First-principles data

Q: What does r2SCAN+rVV10 give for orthorhombic BiCu3SnS4 (bismuth copper tin sulfide) (Pbca, orthorhombic)?
A: The volume is 19.6 Å³/atom.

Task: estimate the r2SCAN+U result for monoclinic Co3ZrO5 (cobalt zirconium oxide) (P21/m, monoclinic).
Answer: density 6.27 g/cm³ and energy above competing phases 79 meV/atom